Calculated properties

## diffusion of the Al interstitial or interstitialcy along the Σ5 (210)[001] symmetric tilt grain boundary in diamond-cubic Si, charge +1
DFT-PBEsol results
remark: not checked against measurements; no finite-size charge correction
migration barrier (along [001]): 0.56 eV
migration barrier (along [1-20]): 1.51 eV

## gas-phase dissociative ionization e⁻ + Si(nPr)Cl → SiCl⁺ + nPr + 2 e⁻
CCSD(T)//ωB97X-D3(BJ) results
remark: not checked against measurements
thermochemical threshold energy at 0 K: 10.28 eV

## first transition state for cleavage of the Si–N bond in the SiCN cluster model Si(CH2SiH3)(OH)2-NHSiH3 by OH⁻ in aqueous solution, 3 further explicit waters, etchant at 1 mol/L, associative path; at this point: Si-O forms
ωB97M-V/SMD//B3LYP-D4 results
Si-N Wiberg bond order (bond to the leaving group): 0.76
intrinsic atomic orbital charge on the central Si: 1.74 e
intrinsic atomic orbital charge on the leaving N: -1.18 e
Si-O Wiberg bond order (forming bond): 0.19

## bare Ru(0001) surface, Cl atom (in BCl2; bonded to B, and to Ru of the surface; one of 2 alike) of the adsorbed product of the step BCl3 → BCl2* + Cl*, coverage 0.99 per nm²
r2SCAN ΔSCF on r2SCAN+rVV10 geometries results
remark: its lab check passed, but had no case like this; the product may have lower forms
core-level Cl 2p3/2 binding energy (from the Fermi level, calibrated to one measured line): 199.14 eV

## nitrogen substituting for oxygen in amorphous InGaZnO4 with a low density of 5.53 g/cm³, at an O site originally bonded to Ga at 1.83 Å, Zn at 1.98 Å, In at 2.16 Å, Zn at 2.49 Å
DD-PBE0 results
remark: a learned potential made the glass; not checked against measurements, and a related check on crystals missed; one site in one model
reaction energy of filling the O vacancy (negative if favourable) (from ½N2, charge 0 when empty and -1 when filled, Fermi level at the conduction band minimum): -0.50 eV
reaction energy of filling the O vacancy (negative if favourable) (from ½N2, charge +2 when empty and -1 when filled, Fermi level at the conduction band minimum): -2.37 eV

## splitting of adsorbed O2 into 2 oxygen adatoms on the (111) surface of iridium precovered with 1.2 ethylcyclopentadienyl ligands per square nanometer, 1.61 nm² cell
optB88-vdW//rev-vdW-DF2 results
remark: the same calculation in rev-vdW-DF2 missed its lab check on clean surfaces' barriers; the clean surface's cell may differ in width
energy of the transition state less that on the clean surface, both relative to the gas: -0.02 eV

## AlH2(N(CH3)3)(a) → AlH2(a) + N(CH3)3(a) on mixed Al/Ni-terminated NiAl (110)
rev-vdW-DF2 results
Al-N distance in the transition state (breaking bond): 3.65 Å
magnitude of the transition state's imaginary frequency (rigid slab): 42 cm-1
net Bader charge on the adsorbate in the transition state: 0.53 e
zero-point correction to the forward barrier: -0.07 eV

## pristine Mo(110), reaction [C2H5O]* + Ru(tmm)(CO)3 → [C2H5O]Ru(tmm)(CO)2* + CO (Ru(tmm)(CO)3 = tricarbonyl(trimethylenemethane)ruthenium) at a full inhibitor layer of ethanol (bound by EtOH → C2H5O* + ½ H2; 5.9 per nm²), 1.54 nm² cell
optB88-vdW//r2SCAN+rVV10 results
remark: not checked against measurements; from a constrained structure, not a true saddle
transition-state energy (relative to the separated reactants): 3.01 eV
activation barrier (from the adsorbed state): 3.55 eV

## amorphous Ta2O5 with 4.7×10¹⁴ OH/cm², reaction O-H* + HfCl4 → O-HfCl3* + HCl at a full inhibitor layer of acetylacetone (enol) (bound by Hacac + OH* → C5H7O2* + H2O; 3.1 per nm²), 1.27 nm² cell, gas at 10 Pa
transition-state theory on ωB97M-V//r2SCAN+rVV10 results
remark: not checked against measurements; one patch of a glass that a learned potential made; the slab has a lower form; with estimated vibrations
Arrhenius activation energy of the reaction from the adsorbed state (250 °C): 0.86 eV
log10 of the rate constant of the reaction from the adsorbed state in s⁻¹ (250 °C): 4.8
log10 of the reverse rate constant in s⁻¹ (250 °C): 4.6
Arrhenius activation energy of desorption of the gaseous product (250 °C): 0.33 eV
log10 of the rate constant of desorption of the gaseous product in s⁻¹ (250 °C): 12.3
log10 of the reaction probability per collision (250 °C): 0.0

## TiN(001)/amorphous HfO2/TiN(001) with an excess of 5.2 O atoms nm⁻², N atom (bonded to 5 Ti at 2.08 to 2.13 Å; 3.2 Å from the defect's centre; in the electrode's outer plane) at Cl on O's site (2.3 Å into the amorphous HfO2 from the electrode's outer plane) in a stack
LAK ΔSCF on r2SCAN geometries results
remark: atoms' shifts narrowly missed their lab check; one small model of the interface; the stack has a lower, rebuilt form
core-level N 1s binding-energy shift (relative to the same atom without the defect): 0.12 eV

## hydroxylated m-ZrO2(-111) at a bridging OH coverage of 4.5 nm⁻², surface Zr atom (bonded to 8 O; 1.9 Å below the adsorbate-free surface's top heavy atom) beside reacted SiH2Cl2 (split into SiH2 (on O) and 2 × Cl (on Zr)), coverage 0.75 per nm²
PBEsol ΔSCF on r2SCAN+rVV10 geometries results
remark: its lab check passed, but had no case like this; other products may be lower; less sure for a transition metal in a compound
core-level Zr 3d5/2 binding-energy shift (relative to the substrate's own line): 0.08 eV

## a-Ga-Zn-O (cation ratio Ga:Zn = 1:1), O atom (bonded to 1 Ga and 2 Zn at 1.83 to 1.97 Å) (the higher in coupling of 2 such), defect-free, quenched sample 1
HSE06 on r2SCAN geometries results
remark: such values missed their lab check; a learned potential made the glass
quadrupole coupling C_Q of ¹⁷O: 4.22 MHz

## gas-phase reaction Hf(OH)4 → Hf(OH)3 + OH
r2SCAN-D4//PBE0-D3(BJ) results
remark: not checked against measurements
bond dissociation enthalpy at 298 K: 524.1 kJ/mol

## the aqueous oxidation of the Si-Si bond of SiH3-SiH3 (a cluster model of silicon) by H2O2, 3 further explicit waters, etchant at 1 mol/L, multistep oxidation
ωB97M-V/C-PCM//B3LYP-D4 results
remark: this method missed its lab check
Gibbs energy of the reactant complex relative to the separated reactants (25 °C): 31.1 kJ/mol
Gibbs energy of the first transition state relative to the separated reactants (Si-O forms and 2 H transfers, 25 °C): 112.1 kJ/mol
Gibbs energy of the intermediate relative to the separated reactants (adduct, 25 °C): 112.6 kJ/mol
Gibbs energy of the second transition state relative to the separated reactants (Si-O forms, Si-Si breaks, O-O breaks and H transfer, 25 °C): 144.6 kJ/mol
Gibbs energy of the product complex relative to the separated reactants (25 °C): -474.7 kJ/mol

## amorphous HfO2 with 6.7 OH per nm², reaction Ta(NMe2)5 → Ta(NMe2)4* + NMe2* (with one of the surface's OH pulled off it and onto the Ta, so that the unit has no bond to the surface; Ta(NMe2)5 = pentakis(dimethylamido)tantalum), 1.19 nm² cell, gas at 10 Pa
transition-state theory on optB88-vdW//r2SCAN+rVV10 results
remark: r2SCAN+rVV10 missed its lab check on sticking probabilities; a lower, reacted state exists; a product has no bond to the surface, and might desorb; crowded by its periodic images; one patch of a glass that a learned potential made; the product can fall back, so it assumes a further step that takes 1 s; with estimated vibrations
log10 of the net rate per site in s⁻¹, ignoring competing reactions (150 °C): -4.0
log10 of the net rate per site in s⁻¹, ignoring competing reactions (250 °C): -6.1
log10 of the net rate per site in s⁻¹, ignoring competing reactions (350 °C): -7.7
log10 of the net rate per site in s⁻¹, ignoring competing reactions (450 °C): -8.9

## clean (10-10)-oriented slab of wurtzite ZnO, reaction Zn* + In(CH3)3(g) → [1 In in Zn's place, with 1 CH3 adsorbed]* + Zn(CH3)2(g) at a top Zn atom (originally bonded to 3 O), 1.34 nm² cell
HSE06-D3(BJ)//r2SCAN+rVV10 results
remark: not checked against measurements
reaction energy of the conversion: -0.91 eV

## wurtzite GaN doped with 16.7% Y on the cation sites, stress-free, one quasi-random Ga40Y8N48 cell
DFT-HSE06 results
remark: not checked against measurements
electromechanical coupling kt²: 5.5 %

## carborundum [P6_3mc, no. 186], C primary knock-on atom (PKA), 4H polytype, on one of the polytype's inequivalent sites, bonded to 4 Si, 192-atom cell at 0 K, kicked about 3° off [11-20], 36° from pointing at a bonded neighbour, on a line that passes 0.2 Å from the C atom 3.1 Å ahead, one trajectory after a recoil of 20.6 eV
r2SCAN molecular dynamics results
potential energy over the perfect crystal's (at 2.47 fs): 2.62 eV
potential energy over the perfect crystal's (at 3.72 fs): 5.68 eV
potential energy over the perfect crystal's (at 5.03 fs): 8.51 eV
potential energy over the perfect crystal's (at 7.22 fs): 8.80 eV
potential energy over the perfect crystal's (at 10.72 fs): 9.21 eV
potential energy over the perfect crystal's (at 16.62 fs): 14.47 eV

## gas-phase reaction AlH2(iPr-amd) → AlH(CH3CH(CH3)NC(CH2)NCH(CH3)CH3) + H2, iPr-amd: N,N'-diisopropylacetamidinate
transition-state theory on r2SCAN-D4//PBE0-D3(BJ) with Lindemann falloff results
remark: the same calculation in ωB97M-V missed its lab check on main-group rates
log10 of the rate constant in s⁻¹ (300 °C, in 100 Pa of N2): -6.4

## W adatom on freestanding pristine 1H-WSe2 monolayer, biaxially stretched by 6%, where it lands
r2SCAN+rVV10 results
Hirshfeld moment of W: 0.00 μB
net spin moment: 0 μB
shortest W-Se distance: 2.45 Å

## a-In-Zn-O (cation ratio In:Zn = 5:1), H on metal at an O vacancy holding two H (charge 0)
HSE06 on r2SCAN geometries results
remark: such values missed their lab check, which had only other elements; a learned potential made the glass
size of the quadrupole coupling C_Q of ²H (mean over 4 sites): 0.041 MHz
size of the quadrupole coupling C_Q of ²H (lowest of 4 sites): 0.026 MHz
size of the quadrupole coupling C_Q of ²H (highest of 4 sites): 0.054 MHz
scatter (1σ) of the size of the quadrupole coupling C_Q of ²H (over 4 sites): 0.012 MHz

## nickel, Al substitutional
DFT-PBEsol results
local moment on the solute: 0.0 μB
change in the total moment from the defect: -2.6 μB

## amorphous SiO2 with one OH group to six Si (modelled as Si36O75H6), one CO molecule, at one cell's bottleneck, in a ring of 6 Si and 6 O atoms, centred 1.93 Å from the nearest atom of the undisturbed glass, closest contact C to O 2.47 Å
transition-state theory on r2SCAN+rVV10 results
remark: not checked against measurements; the glass is a bond-switching model; uncertain by an order of magnitude or more; a real film may be far more permeable
log10 of the permeability in mol/(m s Pa) (that cell's, dilute gas, 25 °C): -39.2
log10 of the permeability in mol/(m s Pa) (that cell's, dilute gas, 200 °C): -30.6
log10 of the permeability in mol/(m s Pa) (that cell's, dilute gas, 400 °C): -26.2

## amorphous In-Ga-Zn oxide (In:Ga:Zn = 1:3:6), Zn atom (neighbours O at 1.97, 1.97, 1.99 and 2.08 Å; nearest metal Zn at 3.09 Å; 4.59 Å from the defect) at an O vacancy (charge +1; the missing O was bonded to 2 Ga and 2 Zn; nearest metals Ga at 1.9 Å, Zn at 2.4 Å, Zn at 2.4 Å, Ga at 2.7 Å and Ga at 3.5 Å)
DFT-r2SCAN results
remark: a learned potential made the glass; this form is never the stable one in HSE06
net s spin on the atom (in its PAW sphere): 0.002 electrons
net p spin on the atom (in its PAW sphere): 0.001 electrons
net d spin on the atom (in its PAW sphere): 0.002 electrons

## Mo/Al(100) (single adatom)
r2SCAN+rVV10 results
remark: this method missed its lab check on metal adatoms; probably depends on the cell's size; functionals disagree on its spin; one such structure, met by chance
adsorption energy from the free atom, once it has entered or rearranged the surface: -5.555 eV

## the gas-phase dissociative electron attachment e⁻ + WH2F3 → WHF3 + H⁻
PBE0-D3(BJ)//ωB97X-D3(BJ) results
remark: not checked against measurements
thermochemical threshold energy at 0 K: 1.52 eV

## the reaction SiHI3* → SiHI2* + I* on Si-terminated hexagonal MoSi2(10-11)
harmonic transition-state theory on RPBE//rev-vdW-DF2 results
remark: the saddle is mainly another motion than the bond's breaking; further bonds break past the saddle
log10 of the reaction probability per collision from the gas (300 °C): -10.6

## aqueous conversion of [TiO(H2PO4)2(H2O)3] (distorted octahedral, singlet, ligand bound by 2 phosphoryl O, protonated at phosphoryl O ×4) to [Ti(HPO4)(H2PO4)(OH)(H2O)2] (octahedral, singlet, ligand bound by 3 phosphoryl O, protonated at phosphoryl O ×3), balanced by liquid water; ligand, in any protonation state: phosphate
ωB97M-V/SMD//B3LYP-D4 with no outer waters results
remark: not checked against measurements
standard Gibbs energy change at 25 °C: 20.1 kJ/mol

## P-doped 4H-SiC (P6₃mc, 1.3×10²¹ cm⁻³, 2.78% of C sites substituted), periodic array of neutral dopants, site beside 4 Si (hexagonal), at the undoped r2SCAN lattice, site symmetry 3m, no spin-orbit coupling
TASK on r2SCAN geometries results
remark: not checked against measurements; another form is close in energy, and other methods may prefer it
dopant scattering potential for electrons (rms matrix element times cell volume, between states 0.79 Å⁻¹ apart and 0.40 eV from the band edge): 50 eV Å³

## Mo5 cluster adsorbed on monolayer WSe2, lowest heaped or upright form
r2SCAN+rVV10 results
shortest Mo-Mo distance within the cluster: 2.28 Å
shortest distance to a surface Se atom: 2.50 Å
net Bader charge on the cluster: 1.01 e
net Hirshfeld spin moment on the cluster: 1.7 μB
adhesion energy against the free cluster frozen in this shape (positive if bound): 3.83 eV

## La_Pt in free-standing monolayer 1T-PtSe2
r2SCAN+rVV10 results
remark: such values missed their lab check
transition level above valence band (+1/0): 0.08 eV
transition level below conduction band (+1/0): 1.50 eV
transition level relative to the vacuum level (+1/0): -5.87 eV
transition level above valence band (0/-1): 0.87 eV
transition level below conduction band (0/-1): 0.70 eV
transition level relative to the vacuum level (0/-1): -5.08 eV

## aqueous half-reaction [Sn(H2PO4)(OH)3(H2O)2] + 2 H⁺ + 2 e⁻ ⇌ [Sn(HPO4)(H2O)3] + 2 H2O, ligand, in any protonation state: phosphate
ωB97M-V/SMD//B3LYP-D4 with no outer waters results
remark: this method missed its lab check; the method's mean absolute error on like measurements is 0.49 V
standard reduction potential vs SHE: 0.36 V